First-principles data

* MgMo2O7 (magnesium dimolybdate) (space group P21/c), oxygen-site vacancy (VO): r²SCAN, against HSE06's band edges O vacancy's donor level below the conduction-band bottom 0.98 eV, defect's deepest level, from the nearer band edge 2.48 eV
* MgO (magnesium oxide), oxygen-site vacancy (VO): r²SCAN, against HSE06's band edges O vacancy's donor level below the conduction-band bottom 2.63 eV, defect's deepest level, from the nearer band edge 2.63 eV
* M-type lutetium tantalate (space group C2/c), oxygen-site vacancy (VO): r²SCAN, against HSE06's band edges O vacancy's donor level below the conduction-band bottom 1.88 eV, defect's deepest level, from the nearer band edge 2.22 eV, defect's acceptor level, above the valence-band top 5.07 eV
* orthorhombic lanthanum lutetium oxide, oxygen-site vacancy (VO): r²SCAN, against HSE06's band edges O vacancy's donor level below the conduction-band bottom 2.24 eV, defect's deepest level, from the nearer band edge 3.09 eV, defect's acceptor level, above the valence-band top 5.35 eV
* GaAl3O6 (gallium aluminum oxide) (space group P-1), oxygen-site vacancy (VO): r²SCAN, against HSE06's band edges O vacancy's donor level below the conduction-band bottom 2.99 eV, defect's deepest level, from the nearer band edge 2.77 eV